r2SCAN run on AlVO4 (Cmcm), at 300 K finished: κL along a in a single 100 nm grain = 15 W m⁻¹ K⁻¹, phonon thermal conductivity in the b direction inside one 100 nm grain = 13 W m⁻¹ K⁻¹, κL along c in a single 100 nm grain = 14 W m⁻¹ K⁻¹
r2SCAN run on RbAgO (I4/mmm, tetragonal), T/K = 300 finished: κL along a in a single 100 nm grain = 1.4 W m⁻¹ K⁻¹, phonon thermal conductivity in the b direction inside one 100 nm grain = 1.4 W m⁻¹ K⁻¹, κL along c in a single 100 nm grain = 1.5 W m⁻¹ K⁻¹